DFT results

[DD-r2SCANH with spin-orbit coupling] SrCa3O4 [Pm-3m]: lowest direct band-to-band transition energy minus band gap in DD-r2SCANH = 0.00 eV
[DD-r2SCANH with spin-orbit coupling] Sn2Sr5P6 [Pbam]: lowest direct band-to-band transition energy minus band gap in DD-r2SCANH = 0.04 eV
[DD-r2SCANH with spin-orbit coupling] Mg2P2Se6 [R-3]: lowest direct band-to-band transition energy minus band gap in DD-r2SCANH = 0.00 eV
[DD-r2SCANH] GaSm3O6 [Cmc2_1] (remark: 4f levels left out): lowest direct band-to-band transition energy minus band gap in DD-r2SCANH = 0.16 eV